Calculated properties

PBE+D3(BJ) run on dibismuth tritelluride (Bi2Te3) in No. 166, biaxial ε∥ = +0.8%, (0001) plane finished: lattice constant a = 4.428 Å, lattice constant c = 29.96 Å, density = 7.839 g/cm³, mean distance to the nearest neighbour = 3.111 Å, shortest distance from Te to its first shell of neighbours = 3.077 Å, longest distance from Te to its first shell of neighbours = 3.250 Å; vs measured: unstrained Bi2Te3 (R-3m): density = 7.8587 g/cm³ (slightly Bi-rich); unstrained Bi2Te3 (rhombohedral, R-3m): a = 4.38, c = 30.5 Å
GGA-PBEsol run on SnGeO4 in Cmmm, +1.5% uniaxial strain along [100] finished: lowest optical phonon at the zone centre (negative if imaginary) = 123.5 cm⁻¹
GGA-PBEsol run on VWN2 in No. 25 (remark: without LO-TO splitting) finished: highest zone-center phonon = 650 cm⁻¹
GGA-PBE run on Bi3SbPO4Cl in No. 8, biaxial ε∥ = +1.2%, (001) plane finished: energy relative to the unstrained cell = 1.327 meV/atom, mean in-plane stress, positive in tension = 1.117 GPa